First-principles data

Task: estimate the r2SCAN meta-GGA result for polar orthorhombic (Pca21) HfO₂ with Na on 6.25% of the cation sites and compensating vacancies on 4.69% of the O sites (unstressed, disorder represented by a single Hf₃₀Na₂O₆₁ quasirandom cell).
Answer: εr^S (static, mean) 24.2, static relative permittivity εr along the long axis a at constant strain 20.4, constant-strain static dielectric constant, b-axis component 23.4 and εcc(0) at fixed strain, c being the polar axis 29.0

Q: What does r2SCAN meta-GGA give for tetragonal (P42/nmc) ZrO2 with La on 12.5% of the cation sites and W on 6.25% of the cation sites (stress-free, one quasi-random Zr26La4W2O64 cell) (remark: the same calculation in r2SCAN+rVV10 missed its lab check; the tetragonal cell is distorted, and is tetragonal only on average; the cell is held, and may deform if free; functionals disagree widely)?
A: The εr^S (static, mean) is 43.5, the smallest principal component of the clamped static dielectric tensor is 22.6, the intermediate principal clamped static permittivity ε^S is 47.5 and the largest eigenvalue of the static dielectric tensor at fixed strain is 60.3.

Task: estimate the GGA-PBEsol result for polar orthorhombic (Pca21) ZrO2 with Al on 3.12% of the cation sites and V on 3.12% of the cation sites (stress-free, one quasi-random Zr30AlVO64 cell).
Answer: εr^S (static, mean) 30.5, static relative permittivity εr along the long axis a at constant strain 26.5, constant-strain static dielectric constant, b-axis component 32.3 and εcc(0) at fixed strain, c being the polar axis 32.8

Q: What does GGA-PBEsol give for polar orthorhombic (Pca21) HfO2 with Y on 12.5% of the cation sites and compensating vacancies on 3.12% of the O sites ((111) film at -2% biaxial strain, one quasi-random Hf28Y4O62 cell) (remark: not checked against measurements)?
A: The εr^S (static, mean) is 22.1, the out-of-plane static dielectric constant at fixed strain is 23.1, the direction-averaged optical permittivity is 4.99, the static relative permittivity εr along the long axis a at constant strain is 19.6, the constant-strain static dielectric constant, b-axis component is 23.1 and the εcc(0) at fixed strain, c being the polar axis is 23.7.

Q: What does r2SCAN+rVV10 with PBEsol's Born charges and ε∞ give for a (111) BaTiO₃/CaTiO₃ perovskite SL (2 and 2 cation planes in turn, stress-free, space group R3, pseudocubic axes a ≤ b ≤ c, single domain at 0 K and fixed strain) (remark: this method missed its lab check; the cell is polar, so this may be a frozen ferroelectric's response)?
A: The average total (electronic + ionic) dielectric constant is 73.5, the cross-plane static dielectric constant κ is 50.5, the static κ along the a axis is 73.5, the static dielectric constant along b is 73.5 and the c-axis static dielectric constant is 73.5.

Q: What does DFT-LDA give for rutile-type TiO₂ with 1 Sr and 2 Ta substituted on the Ti sublattice per 16-formula-unit cell (most stable of the configurations considered, sp. gr. P1, a ≤ b (ideal rutile axes), single domain at 0 K, cell fixed at its stress-free shape and volume) (remark: the same calculation in r2SCAN+rVV10 missed its lab check; the rutile cell can't hold a distortion that may lower it; the cell is polar, so this may be a frozen ferroelectric's response; undoped rutile TiO2 comes out much too soft)?
A: The average total (electronic + ionic) dielectric constant is 195, the static κ along the a axis is 170, the static dielectric constant along b is 191 and the c-axis static dielectric constant is 225.

Task: estimate the DFT-LDA result for Y,H-codoped polar orthorhombic ZrO₂ (Pca2₁) with Y on 3.12% of cation sites and H on 1.56% of anion sites (unstressed, disorder represented by a single Zr₃₁YO₆₃H quasirandom cell).
Answer: εr^S (static, mean) 24.4, static relative permittivity εr along the long axis a at constant strain 21.0, constant-strain static dielectric constant, b-axis component 26.3 and εcc(0) at fixed strain, c being the polar axis 25.9

Task: estimate the GGA-PBEsol result for Si/Ce co-doped tetragonal Hf₀.₅Zr₀.₅O₂ (P42/nmc) with 3.12% Si and 3.12% Ce on the cation sites (unstressed, disorder represented by a single Hf₁₅Zr₁₅SiCeO₆₄ quasirandom cell) (remark: the same calculation in r2SCAN+rVV10 missed its lab check; the tetragonal cell is distorted, and is tetragonal only on average).
Answer: εr^S (static, mean) 40.4, smallest principal component of the clamped static dielectric tensor 21.1, intermediate principal clamped static permittivity ε^S 43.3 and largest eigenvalue of the static dielectric tensor at fixed strain 56.9

Task: estimate the GGA-PBEsol result for rock-salt MgO with 4 B for Mg and 2 Mg vacancies in 16 formula units (lowest arrangement found, stress-free, space group Cm, pseudocubic axes a ≤ b ≤ c, single domain at 0 K and fixed strain) (remark: the same calculation in r2SCAN+rVV10 missed its lab check; the rock-salt cell is partly reconstructed; r2SCAN+rVV10 misses the rise in permittivity seen in real (Be,Mg)O films).
Answer: average total (electronic + ionic) dielectric constant 7.84, static κ along the a axis 7.72, static dielectric constant along b 7.72 and c-axis static dielectric constant 8.06

Q: What does r2SCAN meta-GGA give for monoclinic P21/c ZrO₂ co-doped with Mg (6.25%) and Nb (12.5%) on the cation sublattice (unstressed, disorder represented by a single Zr₂₆Nb₄Mg₂O₆₄ quasirandom cell)?
A: The εr^S (static, mean) is 21.4, the smallest principal component of the clamped static dielectric tensor is 17.5, the intermediate principal clamped static permittivity ε^S is 22.3 and the largest eigenvalue of the static dielectric tensor at fixed strain is 24.5.